Computed values

When the reaction RuCl(CO)* → RuCl* + CO* on Ru(0001) is calculated with rev-vdW-DF2 (remark: this method missed its lab check), the energy barrier for the surface reaction from the adsorbed initial state is 0.49 eV.